LuAg2 [I4/mmm]
functional: PET-OMAD-S (machine-learned potential)
min. optical phonon freq. at Γ (imag. as negative): 117.3 1/cm